Be12Ti (I4/mmm) | GGA-PBE | density of states N(E) averaged over approximately EF ± 0.4 eV: 0.218 states/eV per atom